Simulation summary

compound, space group, method, result
orthorhombic BaIn2Se4, Fddd, r2SCAN+rVV10, nearest-neighbour In–Se distance 2.55 Å; nearest-neighbour Ba–Se distance 3.34 Å
tetragonal La3NbPd12, P4/mmm, r2SCAN meta-GGA, nearest-neighbour Nb–Pd distance 2.74 Å; Pd–Pd nearest-neighbor distance 2.74 Å; nearest-neighbour La–Pd distance 2.92 Å
orthorhombic YbIn2S4, Cccm, r2SCAN meta-GGA, nearest-neighbour In–S distance 2.44 Å; nearest-neighbour Yb–S distance 2.96 Å
MgPd3, Fm-3m, r2SCAN meta-GGA, nearest-neighbour Mg–Pd distance 2.71 Å; Pd–Pd nearest-neighbor distance 2.71 Å
C40 CrSi2, P6222, r2SCAN meta-GGA, nearest-neighbour Cr–Si distance 2.45 Å; Si–Si nearest-neighbor distance 2.45 Å
cubic Tm3Rh4Ge13, Pm-3n, r2SCAN meta-GGA, nearest-neighbour Rh–Ge distance 2.47 Å; Ge–Ge nearest-neighbor distance 2.61 Å; nearest-neighbour Tm–Ge distance 3.09 Å
rhombohedral LiSr4Tm3Se8, R-3m, r2SCAN+rVV10, nearest-neighbour Tm–Se distance 2.84 Å; nearest-neighbour Li–Se distance 2.86 Å; nearest-neighbour Sr–Se distance 3.05 Å
Tl3W2Cl9, P63/mmc, r2SCAN+U+rVV10, nearest-neighbour W–Cl distance 2.41 Å; nearest-neighbour Tl–Cl distance 3.25 Å
orthorhombic ordered Ba1.5Ca1.5MoN4, P2_12_12_1, r2SCAN meta-GGA, nearest-neighbour Mo–N distance 1.85 Å; nearest-neighbour Ca–N distance 2.37 Å; nearest-neighbour Ba–N distance 2.65 Å
monoclinic La3Zn2Ga4, C2/m, r2SCAN meta-GGA, nearest-neighbour Zn–Ga distance 2.53 Å; nearest-neighbour La–Ga distance 3.19 Å
rhombohedral YPt3Ga3, R-3, r2SCAN meta-GGA, nearest-neighbour Pt–Ga distance 2.53 Å; nearest-neighbour Y–Pt distance 2.89 Å
SmPt2Ge2, P4/nmm, r2SCAN meta-GGA, nearest-neighbour Pt–Ge distance 2.44 Å; nearest-neighbour Sm–Ge distance 3.27 Å
Zr3SbN, Cmcm, r2SCAN meta-GGA, nearest-neighbour Zr–N distance 2.27 Å; nearest-neighbour Zr–Sb distance 2.92 Å
Fe5Co, Cmmm, r2SCAN meta-GGA, nearest-neighbour Fe–Co distance 2.44 Å; Fe–Fe nearest-neighbor distance 2.47 Å
BaPtAuSb2, P21/m, r2SCAN+rVV10, nearest-neighbour Pt–Sb distance 2.70 Å; nearest-neighbour Au–Sb distance 2.75 Å; nearest-neighbour Ba–Pt distance 3.28 Å
orthorhombic TaCoRuIr, Pmmm, r2SCAN meta-GGA, nearest-neighbour Co–Ir distance 2.68 Å; nearest-neighbour Ta–Ru distance 2.68 Å
monoclinic MoSeBr3, P2/c, r2SCAN+U+rVV10, Se–Se nearest-neighbor distance 2.29 Å; nearest-neighbour Mo–Br distance 2.56 Å
trigonal Rb3LiMn2Br9, P-3m1, r2SCAN+U+rVV10, nearest-neighbour Mn–Br distance 2.55 Å; nearest-neighbour Li–Br distance 2.67 Å; nearest-neighbour Rb–Br distance 3.69 Å
tetragonal Sr2Au7Ga, P-4m2, r2SCAN meta-GGA, Au–Au nearest-neighbor distance 2.68 Å; nearest-neighbour Au–Ga distance 2.74 Å; nearest-neighbour Sr–Au distance 3.24 Å
rhombohedral NaAgSn2Cl6, R3, r2SCAN+rVV10, nearest-neighbour Ag–Cl distance 2.62 Å; nearest-neighbour Sn–Cl distance 2.63 Å; nearest-neighbour Na–Cl distance 2.70 Å
trigonal NiPdBi2, P-3m1, r2SCAN meta-GGA, nearest-neighbour Ni–Bi distance 2.73 Å; nearest-neighbour Ni–Pd distance 2.76 Å
tetragonal ordered Mn2FeGe0.5Si0.5, P-4m2, r2SCAN meta-GGA, nearest-neighbour Mn–Fe distance 2.55 Å; nearest-neighbour Mn–Ge distance 2.55 Å; nearest-neighbour Mn–Si distance 2.55 Å
monoclinic SrCa2LaTe4, P2/m, r2SCAN+rVV10, nearest-neighbour Ca–Te distance 3.16 Å; nearest-neighbour La–Te distance 3.25 Å; nearest-neighbour Sr–Te distance 3.28 Å
monoclinic SrAgNiF6, P2_1/c, r2SCAN+U, nearest-neighbour Ni–F distance 1.94 Å; nearest-neighbour Ag–F distance 2.11 Å; nearest-neighbour Sr–F distance 2.41 Å